First-principles data

Crystal, Symmetry, Case, Functional, Remark, Result
amorphous SiO2 with 4.1 OH per nm², -, "reaction O-H* + MoO2Cl2 → O-MoO2Cl* + HCl at a full inhibitor layer of 1,3-dimethylimidazol-2-ylidene (bound by IMe + H* → C5H9N2*; 0.7 per nm²), 1.45 nm² cell", ωB97M-V//r²SCAN+rVV10, not checked against measurements; one patch of a glass that a learned potential made; the slab has a lower form, "transition-state energy referenced to the reactants at infinite separation -0.18 eV; activation barrier from the adsorbed state 1.34 eV; reaction energy with the products still adsorbed, referenced to the separated reactants -0.36 eV"
Ga1 N1, P63mc, "I1 stacking fault on (0001), 10×10²⁰ h⁺/cm³ in the valence band", r2SCAN, -, expansion normal to the fault plane 0.004 Å
ferroelectric o-phase (Pca21) HfO2 (111) layer between two grounded Ru (0001) contacts, -, "6 cation planes thick, hcp Ru strained to fit the film, abrupt single-domain model, polarization counted from cubic fluorite, at the interface that the polarization points away from", r²SCAN+rVV10, not checked against measurements, areal number density of film O to electrode Ru contacts 11.1 per nm²; shortest O(film)–Ru(electrode) distance 1.98 Å; average contact length d_avg from oxygen in the film to ruthenium in the electrode 2.21 Å; areal number density of film Hf to electrode Ru contacts 33.4 per nm²; shortest Hf(film)–Ru(electrode) distance 2.97 Å; average contact length d_avg from hafnium in the film to ruthenium in the electrode 3.44 Å
clean (110) facet of Mo, -, "reaction [C2H5O]* + Hf(NMe2)4 → NMe2* + [C2H5O]Hf(NMe2)3 (Hf(NMe2)4 = tetrakis(dimethylamido)hafnium) at a full inhibitor layer of ethanol (bound by EtOH → C2H5O* + ½ H2; 5.9 per nm²), 1.54 nm² surface unit cell", r²SCAN+rVV10, not checked against measurements; an unconfirmed saddle, transition-state energy referenced to the reactants at infinite separation 1.45 eV; activation barrier from the adsorbed state 2.08 eV
2H-MoTe2, P63/mmc, C on Te's site, DD-RSH-CAM, a less sure level, trap level E_t − E_v (0/-) 0.76 eV; trap depth E_c − E_t (0/-) 0.38 eV
clean Co(0001) single-crystal surface, -, "ordered monolayer of the phosphonic acid C8H19O3P (R-PO(OH)2 → RPO3* + H2, R = octyl), molecules packed at 3.17 per nm², 1 to a cell", rev-vdW-DF2, this kind of calculation missed its lab check; such tilts were far too large, chain tilt θ_t away from the perpendicular to the surface 52 degrees
neutral As atom interacting with a neutral La atom in vacuum, -, lowest electronic state identified, scalar-relativistic r²SCAN, -, energy gap between the two lowest electronic configurations found at 1.2 Å 0.38 eV; energy gap between the two lowest electronic configurations found at 1.3 Å 0.07 eV; energy gap between the two lowest electronic configurations found at 1.4 Å 0.17 eV; energy gap between the two lowest electronic configurations found at 1.5 Å 0.05 eV; energy gap between the two lowest electronic configurations found at 1.6 Å 0.13 eV; energy gap between the two lowest electronic configurations found at 1.8 Å 0.22 eV
(2×1)-reconstructed Ge(100) surface with each dimer capped by one OH and one H and all OH on the same side of the row, -, "band of the C-C stretch of CH3 bonded to C (mixed with the N-C stretch of CH3 bonded to N; the higher in wavenumber of 2 such; one mode per cell) at the reacting site after the step O-H* + Hf(NEtMe)4 → O-Hf(NEtMe)3* + HNEtMe, 1.3 nm² supercell", rev-vdW-DF2, the product may have lower forms, harmonic wavenumber 1019 1/cm
O adatom on Rh(111) precovered with 9.9 O atoms per nm², -, 1.01 nm² surface supercell, rev-vdW-DF2, -, adsorbate net charge from Bader charge analysis -0.66 e; adsorption-induced work function shift Δφ 0.04 eV; top harmonic vibrational frequency of the adsorbed species 493 1/cm
gaseous AsEt3, -, name: triethylarsine, PBE0-D3(BJ)//ωB97X-D3(BJ), -, vertical IP 8.18 eV; adiabatic ionization energy 7.51 eV
neutral Zr atom interacting with a neutral Xe atom in vacuum, -, "lowest state found, classical two-body scattering using the repulsive portion of V(R), COM collision energy", scalar-relativistic PBE0, not checked against measurements, diffusion cross section at 100 eV 5.96 Å²; diffusion cross section at 300 eV 3.63 Å²; diffusion cross section at 1000 eV 1.93 Å²; diffusion cross section at 3000 eV 1.03 Å²
amorphous 3:2:1 indium-gallium-zinc oxide, -, "O atom (bonded to 3 In; 3.96 Å from the defect) at interstitial H (charge +1; as a hydroxyl; nearest metals In at 2.5 Å, In at 2.7 Å, In at 2.7 Å, In at 2.9 Å and Ga at 2.9 Å)", LAK on r²SCAN geometries, such values missed their lab check; a learned potential made the glass, electric quadrupole coupling constant C_Q of the O-17 nucleus 3.40 MHz
bare amorphous InGaZnO4, -, "surface Ga atom (bonded to 3 O, and to N of the adsorbate; 1.0 Å below the adsorbate-free surface's top heavy atom) beside reacted Ta(NMe2)5 (split into C8H24N4Ta (on Ga and O) and C2H6N (on Ga)), coverage 0.86 per nm²", r²SCAN on r²SCAN+rVV10 geometries, "one small patch, and a learned potential made the glass; other products may be lower", "ground-state Bader charge of Ga 1.84 e; QTAIM charge of Ga in the presence of the core hole, including the hole's charge 2.20 e"
amorphous In-Ga-O with In:Ga = 1:5, -, "O atom (bonded to 2 In and 2 Ga at 1.86 to 2.36 Å), no defects, quench #1", r2SCAN, such values missed their lab check; a learned potential made the glass, electric quadrupole coupling constant C_Q of the O-17 nucleus -3.20 MHz; electric-field-gradient (EFG) asymmetry η 0.54
C, Fd-3m, "interstitial F, neutral, 1 unpaired electron", HSE06, "from a small supercell, whose images affect the defect strongly; rough, as an atom is too loosely held to be harmonic", on-site force constant of F along the softest direction 5.3 eV/Å²; middle eigenvalue of the on-site force-constant matrix of F 10.7 eV/Å²; largest eigenvalue of the on-site force-constant matrix of F 94.4 eV/Å²
reaction 3 Mo(C6H6)2(g) + 6 SiH2Cl2(g) → Mo3Si(s) + 6 C6H6(g) + SiCl4(g) + 4 SiCl2(g) + 6 H2(g), -, -, r²SCAN+rVV10//rev-vdW-DF2, "this method missed its lab check, putting depositions too far uphill", electronic reaction energy ΔE_r 1.01 eV; reaction free energy at 200 °C with each gas at 1 bar -4.62 eV; reaction free energy at 300 °C with each gas at 1 bar -5.70 eV; reaction free energy at 400 °C with each gas at 1 bar -6.79 eV
the gas-phase dissociative ionization e⁻ + SiCl3(NiPr2) → SiCl3 + NiPr2⁺ (rearranged) + 2 e⁻, -, -, B2GP-PLYP-D3(BJ)//ωB97X-D3(BJ), not checked against measurements, thermochemical threshold E_th(0 K) 9.18 eV
amorphous MoO3 with 4.1 OH per nm² (a model of molybdenum's native oxide) versus amorphous SiO2 with 4.1 OH per nm², -, "initial uptake of HfCl4 after the inhibitor trimethoxy(propyl)silane (100 Pa; a layer with a one-molecule gap in each cell wherever it stays), precursor at 10 Pa", transition-state theory on ωB97M-V//r²SCAN+rVV10 (no better than guessing on published processes), "r2SCAN+rVV10 missed its lab check on sticking probabilities; first steps on ideal surfaces, not a film's selectivity; one patch of a glass that a learned potential made; the slab has a lower form; this approach missed its lab check on selectivity; uptake on oxidised Mo is rough", "log10 of the uptake rate ratio, surface-oxidized Mo versus SiO2, 150 °C -0.2"
SiH3(NEt2) adsorbed on bare NiAl(110), -, "molecular adsorption, coverage 1.08 nm⁻²", r²SCAN+rVV10, -, minimum Si-Ni distance between adsorbate Si and surface Ni 2.26 Å; minimum N-Al distance between adsorbate N and surface Al 2.16 Å; minimum H-Ni distance between adsorbate H and surface Ni 1.53 Å; largest change in Si-H bond length on adsorption 0.258 Å; largest change in Si-N bond length on adsorption 0.109 Å; largest change in C-N bond length on adsorption 0.033 Å
CH3C(O)CHC(CH)O adsorbed on Si-terminated CoSi2(111), -, -, RPBE//rev-vdW-DF2, the same calculation in rev-vdW-DF2 missed its lab check, formation energy w.r.t. CH4(g) + H2O(g) + H2(g) 6.73 eV
polar o-phase of HfO2 (Pca2₁), -, "epitaxially strained to the (101) plane of the polar phase at -3% biaxial strain, in its own lowest-energy orientation", r²SCAN+rVV10, not checked against measurements, relative energy with respect to the ferroelectric Pca2_1 film 0.0 meV per formula unit
β-Si3N4, -, "germanium-on-silicon substitution, charge 0, atom: Si with 4 N at 1.72 to 1.74 Å, 3.1 Å from the defect", HSE06 ΔSCF on r²SCAN geometries, such values missed their lab check; the frozen core may make Si's shifts 10 to 20% too large, change in silicon 2p binding energy from its perfect-crystal value -0.06 eV
H/Si(110) (H-capped everywhere but the reacting site), -, "band of the bend of SiH bonded to three Si (4 modes per cell) at the reacting site before the step AsH3(g) → AsH2* + H* (at two bonded surface atoms (bare Si and bare Si)), 1.3 nm² supercell", r²SCAN+rVV10, "not checked against measurements; this method's intensities are noisy on Si and Ge, and weak ones by twofold or more", infrared band strength per cell for out-of-plane polarisation 2.2 km/mol
neutral Cu atom interacting with a neutral Os atom in vacuum, -, "lowest electronic state found, unrestricted calculation", scalar-relativistic MP2, unlike r2SCAN's, net unpaired electron count at an internuclear distance of 1.5 Å 1